RPBE on r²SCAN geometries predicts that Si-site Ru in trimolybdenum silicide (Mo<sub>3</sub>Si) in Pm-3n, no. 223 (remark: not checked against measurements) has a solution energy (against bulk Ru and bulk Si) of 1.67 eV. r2SCAN meta-GGA gives polar orthorhombic (Pca21) ZrO2 with Tb on 6.25% of the cation sites and compensating vacancies on 1.56% of the O sites (stress-free, one quasi-random Zr30Tb2O63 cell, uniform polarization reversal with the polar and spacer layers swapping roles) (remark: not checked against measurements) a switching barrier of 20.8 meV per formula unit, an energy of the reversed state relative to the start, with the dopants left in place of 5.3 meV per formula unit and a spontaneous polarization (half the charge switched along c) of 46.1 μC/cm². rev-vdW-DF2 predicts that an ordered monolayer of the sulfonic acid C18H38O3S (R-SO3H → RSO3* + ½ H2, R = octadecyl) on clean NiAl(110) (4.33 molecules/nm², 1 per cell) (remark: not checked against measurements) has a reaction energy per molecule (from the uncoated surface and the gas, negative if favourable) of -3.28 eV, a reaction energy per area (from the uncoated surface and the gas, negative if favourable) of -14.2 eV/nm² and a work function of the uncoated surface of 4.96 eV. HSE06//r²SCAN+rVV10 gives initially bare rutile GeO2(110), after replacing 5.6 O per nm² by 2 Cl each (1.07 nm² cell) (remark: a rebuilt layer, which a real surface needn't reach; sensitive to the slab's thickness) a highest occupied level of the slab's upper half (relative to vacuum) of -8.65 eV and a lowest unoccupied level of the slab's upper half (relative to vacuum) of -4.05 eV. r²SCAN+rVV10//rev-vdW-DF2 predicts that cyclo[CH<sub>2</sub>CHCHCHCHCH](ad) → C<sub>6</sub>H<sub>6</sub>(ad) + H(ad) on rhodium (100) (remark: the same calculation in rev-vdW-DF2 missed its lab check; the saddle is mainly another motion than the bond's breaking) has an activation barrier from the adsorbed reactant of 0.18 eV. HSE06 on r²SCAN geometries predicts that BAs (F-43m) with Te on 6.25% of the As sites (2.3×10²¹ cm⁻³) (periodic array of neutral dopants, at the undoped r2SCAN lattice, no spin-orbit coupling) (remark: not checked against measurements) has a Fermi level above the conduction band edge of 0.456 eV. DD-RSH-CAM predicts that Dy-site Pd in C-type dysprosium oxide (Wyckoff 8a site, 6-fold coordinated by O, mean neighbour distance 2.28 Å) (remark: less sure for a partly filled d or f shell; the carriers may be the host's own; a charge may not be stable; the host's gap may be too wide) has a transition level above valence band (+3/+1) of 1.12 eV and a transition level below conduction band (+3/+1) of 5.60 eV. r²SCAN ΔSCF on r²SCAN+rVV10 geometries predicts that a C atom (in a molecule with no bond to the surface; bonded to H and 2 C; one of 5 alike) of intact adsorbed benzaldehyde on hydroxylated α-Al2O3(0001), with 15.3 bridging OH per nm² (coverage 0.73 per nm²) (remark: its lab check passed, but had no case like this; less sure, as electrons probably drifted into a level that the hole pulls down) has a core-level C 1s binding energy (from the vacuum level of the adsorbate-free surface, calibrated to one measured line) of 289.60 eV. r²SCAN+rVV10 predicts that the etch step H(g) → H (on the site's neighbour Si), with the surface's Si-Si parted (the first reaction of H• near the Ge-Si back bond of (*Ge)(*Si)(*SiCl)GeCl) on Si0.5Ge0.5(100)-(2×1), with one Cl on each dimer atom (near the site: one Si that starts bonded to Si at 2.35, Si at 2.37, Si at 2.38 and Ge at 2.41 Å, 1.22 nm² cell) (remark: one random arrangement of the alloy; the saddle may be that of another motion) has a change in the cell's outward dipole (at the transition state, from the surface before the step) of -0.01 e Å, a Hirshfeld charge of the reacting Si atom (at the transition state) of -0.01 e and a Hirshfeld charge of the reacting H atom (at the transition state) of -0.03 e. LC-ωPBE-D3(BJ)/SMD//B3LYP-D4 gives the Ge(GeH<sub>3</sub>)(OH)F-GeH<sub>3</sub> + F⁻ reaction in water (Ge-Ge cleavage, Ge cluster model) (3 additional explicit H₂O, etchant at 1 mol L⁻¹, associative reaction path) (remark: this method missed its lab check; the change with temperature is unreliable; ωB97M-V's barriers for Ge and SiGe are far above those from measured etch rates) a log10 of the Eyring rate per bond in s⁻¹ (80 °C, 1 mol/L of etchant) of -10.8. HSE06 hybrid DFT predicts that a Mn interstitial defect neighboring substitutional Au in diamond cubic silicon in Fd-3m, no. 227 (charge +1, spin 3/2, about C3v symmetry, nucleus: Mn with 9 Si at 2.51 to 2.77 Å and 1 Au at 2.57 Å, part of the defect and with the most spin) (remark: not checked against measurements; may be spin-contaminated; sensitive to the k-mesh) has a quadrupole coupling eQVzz/h of ⁵⁵Mn of -29.2 MHz and a field-gradient asymmetry η of 0.00. HSE06 hybrid DFT predicts that Al-site Zn in wurtzite aluminum nitride in P6<sub>3</sub>mc, no. 186 (charge +1, spin 1, about Cs symmetry, nucleus: Al with 4 N at 1.87 to 1.90 Å, 1.9 Å from the atom with the most spin, mean of 2 alike) (remark: the isotropic part lacks core polarization) has an isotropic ²⁷Al hyperfine coupling a of -12.6 MHz and an axial ²⁷Al hyperfine coupling b (A∥ = a + 2b) of 0.61 MHz. r2SCAN meta-GGA gives aluminum phosphide (AlP) in F-43m, no. 216 a Bader charge of P (on the site beside 4 Al) of -2.13 e and a Bader charge of Al (on the site beside 4 P) of 2.13 e. r2SCAN meta-GGA predicts that an O atom (bonded to 3 In and 1 Zn; 3.57 Å from the defect) at interstitial H (charge +1; as a hydroxyl; nearest metals Zn at 2.5 Å, Zn at 2.5 Å, In at 2.7 Å, In at 3.0 Å and In at 3.0 Å) in amorphous In-Zn oxide (In:Zn = 1:1) (remark: such values missed their lab check; a learned potential made the glass) has a quadrupole coupling C_Q of ¹⁷O of 2.96 MHz and a field-gradient asymmetry η of 0.73. r²SCAN+rVV10 gives the etch step (*Ge)SiH2(OH) + HF(g) + H2O(g) → *GeH + H2O(g) + SiH2F(OH)(g) (HF breaking the last Si-Ge back bond, with H2O as the proton's relay) on H-covered Ge(111) with one adatom bound to each topmost Ge (supercell cross-section 1.25 nm²) a length of the new Ge-H bond in the product of 1.54 Å. DFT (PBEsol) gives the band of the O-H stretch of weakly hydrogen-bonded OH bonded to Si (one mode per cell) at the reacting site before the step Zn-O-H* + Hf(NMe2)4 → Zn-O-Hf(NMe2)3* + HNMe2 (earlier: ZnMe2 binds at O-H and loses Me as CH4, then H2O replaces the grafted group's Me with OH, releasing CH4) on hydroxylated α-cristobalite SiO<sub>2</sub>(101) (single silanols, 4.9 OH/nm²) (supercell cross-section 1.6 nm²) (remark: not checked against measurements; rough, from few k-points) an infrared intensity (per cell, summed over both in-plane directions) of 510 km/mol. ωB97M-V/C-PCM//B3LYP-D4 gives NH<sub>2</sub>O⁻ attack on the Si-B bond of the SiH<sub>2</sub>(OH)-BH<sub>3</sub>⁻ cluster, a model of B-doped Si, in water (3 additional explicit water molecules, 1 M etchant, direct pathway without adduct formation) (remark: this method missed its lab check; continuum solvation is poor at so high a charge) a Gibbs energy of the reactant complex relative to the separated reactants (25 °C) of 8.2 kJ/mol, a Gibbs energy of the first transition state relative to the separated reactants (H transfer, 25 °C) of 131.2 kJ/mol, a Gibbs energy of the intermediate relative to the separated reactants (with the bond whole, 25 °C) of 72.5 kJ/mol, a Gibbs energy of the second transition state relative to the separated reactants (Si-O forms and Si-B breaks, 25 °C) of 78.0 kJ/mol and a Gibbs energy of the product complex relative to the separated reactants (25 °C) of -95.8 kJ/mol. r²SCAN+rVV10 gives the reaction Zn(NMe3)2* + 2 F* → Zn vacancy + ZnF2(NMe3)2(g) at a top Zn atom (originally bonded to 5 F) on ZnF2(110) (1.65 nm² cell) (remark: not checked against measurements; a state may be metastable) a desorption energy of the etch product of 3.22 eV. HISS predicts that a vacancy of Ti in anatase TiO2 in I41/amd (net spin 2 μB at charge 0 and 1 μB at charge -1, in a metastable form at charge 0) (remark: one charge is never the lowest (negative U); one vibration describes it poorly; such values missed their lab check) has a Huang Rhys factor (charge 0, from the geometry of charge -1) of 85, an effective phonon energy (charge 0, along the 0/-1 configuration coordinate) of 18 meV, a Huang Rhys factor (charge -1, from the geometry of charge 0) of 80 and an effective phonon energy (charge -1, along the 0/-1 configuration coordinate) of 26 meV. r²SCAN+rVV10 predicts that the band of the wag of NH2 bonded to Hf (mixed with the bend of NH bonded to Hf and Si; one mode per cell) at the reacting site after the step N-H* + N-Hf(NH2)3* → (N)2Hf(NH2)2* + NH3 (earlier: HfCl4 binds at N-H and loses Cl as HCl, then NH3 replaces the grafted group's Cl with NH2, releasing HCl (three times)) on β-Si<sub>3</sub>N<sub>4</sub>(0001) with NH<sub>2</sub> and NH coverages of 6.0 and 6.0 nm⁻² (supercell cross-section 1.5 nm²) (remark: not checked against measurements; the product may have lower forms; less sure, as it couples to atoms that were held) has an infrared intensity (per cell, field normal to the surface) of 1.9 km/mol. DFT (PBEsol) gives the band of the antisymmetric deformation of CH3 bonded to N (the higher in wavenumber of 2 such; 2 modes per cell) at the reacting site after the step SiMe3* → SiMe2* + Me* (earlier: SiMe3(NMe2) dissociates at its bond to NMe2) on clean Ir(111) (supercell cross-section 1.0 nm²) (remark: such values missed their lab check in r2SCAN+rVV10; the product may have lower forms) a harmonic wavenumber (intensity-weighted mean) of 1396 cm-1. r2SCAN meta-GGA gives GaN (P63mc) with As on 6.25% of the N sites (2.7×10²¹ cm⁻³) (periodic array of neutral dopants, at the undoped r2SCAN lattice, no spin-orbit coupling) (remark: not checked against measurements; the valence band edge is ill-defined) a calculated mean energy of the lowest impurity band in the gap (above the valence band edge) of 0.19 eV, a calculated bottom of the lowest impurity band in the gap (above the valence band edge) of -0.11 eV, a calculated top of the lowest impurity band in the gap (above the valence band edge) of 1.18 eV, a filling of the lowest impurity band in the gap of 100 %, a share on As of the lowest impurity band in the gap of 26 % and a share on As's neighbors of the lowest impurity band in the gap of 20 %. r2SCAN meta-GGA predicts that a Zn atom (bonded to 4 O; to 3 O without the defect; 2.74 Å from the defect) at interstitial H (charge -1; as a hydroxyl; nearest metals Ga at 2.4 Å, Zn at 2.5 Å, Zn at 2.5 Å, Zn at 2.7 Å and Zn at 2.7 Å) in amorphous Ga-Zn mixed oxide with a molar Ga-to-Zn ratio of 1:2 (remark: not checked against measurements; a learned potential made the glass; metals trap two of the electrons, and in HSE06 such forms are almost never as stable as charge +1; includes a lasting rearrangement of the glass; without the cell's charged background, about 0.2 eV higher per unit of positive charge; with the core hole its sign may differ) has an initial-state Zn 1s binding-energy shift (relative to its element's mean in the defect-free film) of 0.53 eV and an initial-state Zn 1s binding-energy shift (relative to the same atom without the defect) of -0.29 eV. r²SCAN-D4//ωB97X-D3(BJ) gives the gas-phase ion-pair formation e⁻ + SiI(NMe2)2 → SiI(NMe2)⁻ + NMe2⁺ (rearranged) + e⁻ (remark: not checked against measurements) a thermochemical threshold energy at 0 K of 7.21 eV.